sapphire (Al2O3), nearest-neighbor F_{O}–Ge_{Al} pair, charge 0, atom: Al with 5 O at 1.80 to 1.99 Å and 1 F at 1.91 Å, 1.9 Å from the defect by r²SCAN -> Bader charge of Al (ground state) 2.52 e, change in the Bader charge of Al (from the perfect crystal) 0.00 e